Calculated properties

Crystal & Case & Functional & Remark & Work function [eV] \\
\hline
S2Ta & two-dimensional (2D) nanosheet, two monolayers stacked with a 180° twist, sulfur above sulfur & r2SCAN & - & 6.08 \\
C & sheet, two layers, parallel, C over C & LDA & doubtful & 4.48 \\